First-principles data

Ba4ZrV3O12 in C2 was studied in r²SCAN+U, where its K/μ equals 2.03, its longitudinal sound velocity equals 5.84 km s⁻¹, its shear wave velocity equals 3.18 km s⁻¹, its average sound velocity equals 3.55 km s⁻¹, its Debye temperature (ΘD) equals 441 K and its theoretical minimum κL equals 1.2 W/mK.

V2RhPt5 in No. 38 was studied in DFT (r2SCAN) (remark: metallic, and in good metals electrons carry most of the heat), where its K/μ equals 2.91, its longitudinal sound velocity equals 4.72 km s⁻¹, its shear wave velocity equals 2.29 km s⁻¹, its average sound velocity equals 2.57 km s⁻¹, its Debye temperature (ΘD) equals 314 K and its theoretical minimum κL equals 0.87 W/mK.

Within r²SCAN+rVV10, Ba2LaAl2P4 in No. 12 (remark: metallic, and in good metals electrons carry most of the heat) is found to have a K/μ of 1.88, a longitudinal sound velocity of 4.61 km s⁻¹, a shear wave velocity of 2.57 km s⁻¹, an average sound velocity of 2.86 km s⁻¹, a Debye temperature (ΘD) of 290 K and a theoretical minimum κL of 0.63 W/mK.

Within r²SCAN+rVV10, Ba2CuAsO in No. 11 is found to have a K/μ of 1.90, a longitudinal sound velocity of 4.04 km s⁻¹, a shear wave velocity of 2.25 km s⁻¹, an average sound velocity of 2.50 km s⁻¹, a Debye temperature (ΘD) of 258 K and a theoretical minimum κL of 0.57 W/mK.

Be4B in No. 129 was studied in DFT (r2SCAN) (remark: metallic, and in good metals electrons carry most of the heat), where its K/μ equals 0.88, its longitudinal sound velocity equals 13.4 km s⁻¹, its shear wave velocity equals 8.99 km s⁻¹, its average sound velocity equals 9.82 km s⁻¹, its Debye temperature (ΘD) equals 1471 K and its theoretical minimum κL equals 4.4 W/mK. In the lab, Be4B (P4/nmm) shows a longitudinal speed of sound of 12.42 km/s (ceramic, 1.5% voids) and a transverse speed of sound of 8.38 km/s (ceramic, contains BeO and BeB2 impurities, some porosity).

Within r²SCAN+rVV10, AgAlGeTe4 in No. 82 is found to have a K/μ of 1.88, a longitudinal sound velocity of 3.24 km s⁻¹, a shear wave velocity of 1.81 km s⁻¹, an average sound velocity of 2.01 km s⁻¹, a Debye temperature (ΘD) of 191 K and a theoretical minimum κL of 0.39 W/mK.

Within DFT (r2SCAN), AgRhGeS4 in No. 74 is found to have a K/μ of 2.42, a longitudinal sound velocity of 5.35 km s⁻¹, a shear wave velocity of 2.76 km s⁻¹, an average sound velocity of 3.09 km s⁻¹, a Debye temperature (ΘD) of 346 K and a theoretical minimum κL of 0.86 W/mK.

CsRh2As2 in No. 139 was studied in DFT (r2SCAN) (remark: metallic, and in good metals electrons carry most of the heat), where its K/μ equals 1.50, its longitudinal sound velocity equals 3.82 km s⁻¹, its shear wave velocity equals 2.26 km s⁻¹, its average sound velocity equals 2.51 km s⁻¹, its Debye temperature (ΘD) equals 259 K and its theoretical minimum κL equals 0.56 W/mK.

Dy12Re5C15 in No. 189 was studied in DFT (r2SCAN) (remark: metallic, and in good metals electrons carry most of the heat), where its K/μ equals 1.83, its longitudinal sound velocity equals 4.88 km s⁻¹, its shear wave velocity equals 2.74 km s⁻¹, its average sound velocity equals 3.05 km s⁻¹, its Debye temperature (ΘD) equals 363 K and its theoretical minimum κL equals 0.92 W/mK.

Within r²SCAN+U, V3O4F2 in P-1 is found to have a K/μ of 2.19, a longitudinal sound velocity of 8.11 km s⁻¹, a shear wave velocity of 4.32 km s⁻¹, an average sound velocity of 4.83 km s⁻¹, a Debye temperature (ΘD) of 655 K and a theoretical minimum κL of 1.9 W/mK.

Within r²SCAN+U, UB4O8 in C2/c is found to have a K/μ of 1.40, a longitudinal sound velocity of 7.34 km s⁻¹, a shear wave velocity of 4.44 km s⁻¹, an average sound velocity of 4.91 km s⁻¹, a Debye temperature (ΘD) of 714 K and a theoretical minimum κL of 2.2 W/mK.

Within DFT (r2SCAN), Y4CoAg3 in P4/mmm (remark: metallic, and in good metals electrons carry most of the heat) is found to have a K/μ of 2.26, a longitudinal sound velocity of 4.13 km s⁻¹, a shear wave velocity of 2.18 km s⁻¹, an average sound velocity of 2.44 km s⁻¹, a Debye temperature (ΘD) of 256 K and a theoretical minimum κL of 0.59 W/mK.

MgV6O15 in No. 8 was studied in r²SCAN+U (remark: metallic, and in good metals electrons carry most of the heat), where its K/μ equals 1.82, its longitudinal sound velocity equals 6.10 km s⁻¹, its shear wave velocity equals 3.43 km s⁻¹, its average sound velocity equals 3.82 km s⁻¹, its Debye temperature (ΘD) equals 494 K and its theoretical minimum κL equals 1.4 W/mK.

Within DFT (r2SCAN), BaAlF5 in P21/c is found to have a K/μ of 2.21, a longitudinal sound velocity of 4.29 km s⁻¹, a shear wave velocity of 2.28 km s⁻¹, an average sound velocity of 2.54 km s⁻¹, a Debye temperature (ΘD) of 318 K and a theoretical minimum κL of 0.87 W/mK.

GdSiO in R-3m was studied in DFT (r2SCAN), where its K/μ equals 1.62, its longitudinal sound velocity equals 5.63 km s⁻¹, its shear wave velocity equals 3.27 km s⁻¹, its average sound velocity equals 3.63 km s⁻¹, its Debye temperature (ΘD) equals 414 K and its theoretical minimum κL equals 0.99 W/mK.

Within r²SCAN+rVV10, La4N2Te3 in No. 62 is found to have a K/μ of 2.13, a longitudinal sound velocity of 3.74 km s⁻¹, a shear wave velocity of 2.01 km s⁻¹, an average sound velocity of 2.24 km s⁻¹, a Debye temperature (ΘD) of 218 K and a theoretical minimum κL of 0.46 W/mK.

ScZr2Zn5 in No. 139 was studied in DFT (r2SCAN) (remark: metallic, and in good metals electrons carry most of the heat), where its K/μ equals 2.37, its longitudinal sound velocity equals 4.82 km s⁻¹, its shear wave velocity equals 2.50 km s⁻¹, its average sound velocity equals 2.80 km s⁻¹, its Debye temperature (ΘD) equals 324 K and its theoretical minimum κL equals 0.83 W/mK.

Zr5CdPb3 in P63/mcm was studied in DFT (r2SCAN) (remark: metallic, and in good metals electrons carry most of the heat), where its K/μ equals 1.84, its longitudinal sound velocity equals 4.33 km s⁻¹, its shear wave velocity equals 2.43 km s⁻¹, its average sound velocity equals 2.70 km s⁻¹, its Debye temperature (ΘD) equals 284 K and its theoretical minimum κL equals 0.64 W/mK.

TiSe5 in No. 63 was studied in r²SCAN+rVV10 (remark: metallic, and in good metals electrons carry most of the heat), where its K/μ equals 1.99, its longitudinal sound velocity equals 3.27 km s⁻¹, its shear wave velocity equals 1.79 km s⁻¹, its average sound velocity equals 2.00 km s⁻¹, its Debye temperature (ΘD) equals 205 K and its theoretical minimum κL equals 0.45 W/mK.

Within r²SCAN+rVV10, TiSiTe in P4/nmm (remark: metallic, and in good metals electrons carry most of the heat) is found to have a K/μ of 1.33, a longitudinal sound velocity of 4.44 km s⁻¹, a shear wave velocity of 2.72 km s⁻¹, an average sound velocity of 3.00 km s⁻¹, a Debye temperature (ΘD) of 328 K and a theoretical minimum κL of 0.74 W/mK.

Within DFT (r2SCAN), VFe2AlB4 in No. 47 (remark: metallic, and in good metals electrons carry most of the heat) is found to have a K/μ of 1.35, a longitudinal sound velocity of 9.24 km s⁻¹, a shear wave velocity of 5.64 km s⁻¹, an average sound velocity of 6.23 km s⁻¹, a Debye temperature (ΘD) of 905 K and a theoretical minimum κL of 2.7 W/mK.

C10H12N6O2 in No. 14 was studied in r²SCAN+rVV10, where its K/μ equals 2.93, its longitudinal sound velocity equals 3.95 km s⁻¹, its shear wave velocity equals 1.91 km s⁻¹, its average sound velocity equals 2.15 km s⁻¹, its Debye temperature (ΘD) equals 309 K and its theoretical minimum κL equals 1.0 W/mK.

Within DFT (r2SCAN), LaNiIrSn2 in P4/nmm (remark: metallic, and in good metals electrons carry most of the heat) is found to have a K/μ of 2.18, a longitudinal sound velocity of 4.35 km s⁻¹, a shear wave velocity of 2.32 km s⁻¹, an average sound velocity of 2.59 km s⁻¹, a Debye temperature (ΘD) of 281 K and a theoretical minimum κL of 0.66 W/mK.

Within DFT (r2SCAN), MgPdF4 in No. 65 is found to have a K/μ of 3.21, a longitudinal sound velocity of 5.65 km s⁻¹, a shear wave velocity of 2.65 km s⁻¹, an average sound velocity of 2.98 km s⁻¹, a Debye temperature (ΘD) of 383 K and a theoretical minimum κL of 1.1 W/mK.